Simulation summary

Task: estimate the DFT (r2SCAN) result for zinc sulfide (space group No. 156) (at 300 kelvin).
Answer: Λ_median of heat-carrying phonons 340 nm, median v_g (heat carriers) 2.7 km/s and τ_median of heat-conducting phonons 130 ps

Q: What does DFT (r2SCAN) give for In2SiO5 (space group No. 58)?
A: The r.m.s. amplitude of vibration of indium parallel to the a axis at 298 K is 0.080 Å, the u_rms(In) along b at 298 K is 0.070 Å, the r.m.s. amplitude of thermal vibration of In along the c-axis at T = 298 K is 0.068 Å, the r.m.s. amplitude of vibration of silicon parallel to the a axis at 298 K is 0.069 Å, the u_rms(Si) along b at 298 K is 0.062 Å and the r.m.s. amplitude of thermal vibration of Si along the c-axis at T = 298 K is 0.068 Å.

Task: estimate the DFT (r2SCAN) result for MgIn2N2 (space group No. 166) (remark: without LO-TO splitting).
Answer: highest phonon wavenumber at q = 0 (without LO–TO splitting) 539 cm^-1

Task: estimate the DFT (r2SCAN) result for HfZrO4 (space group P21) (at 300 K).
Answer: third- to second-order force ratio F_3/F_2 in percent at classical thermal displacements 12, percentage share of four-phonon interactions in the scattering of heat-conducting phonons 3 and off-diagonal contribution to lattice thermal conductivity in percent 5